Simulation summary

Task: estimate the DFT-HSE06 result for H interstitial near the nitrided SiO2/4H-SiC interface on the polar faces (depth 1.1 Å in a-SiO2 from interface 1, Si-face 4H-SiC(0001)/nitrided SiO2, binds to 1 C in charge state +2 and to 1 Si in charge state -1) (remark: one site in one model; includes a wider rearrangement of the stack; this method missed its lab check).
Answer: effective correlation energy U (charge +1) 2.07 eV

Task: estimate the HSE06 (relaxed in HSE06) result for the O-site N dopant in a-InGaZnO4 (former O site (originally 2 × Ga at 1.88/1.96 Å, 1 × Zn at 2.08 Å, 1 × In at 2.28 Å)) (remark: a learned potential made the glass; not checked against measurements, and a related check on crystals missed; one site in one model).
Answer: effective correlation energy U -0.74 eV